Computed values

Q: What does r2SCAN+rVV10 give for B1 lithium bromide?
A: The bulk modulus is 30 GPa.
When it is measured, the bulk modulus is 23.8 GPa (rocksalt, 293 K).

Task: estimate the rVV10 result for alpha-As2Te3 (space group C2/m).
Answer: lattice constant a 14.585 Å, lattice constant b 4.138 Å, lattice constant c 10.226 Å and cell angle β 96.48 degrees
When As2Te3 (C2/m) is measured, a = 14.4 Å (300 K, on the paper's own axes).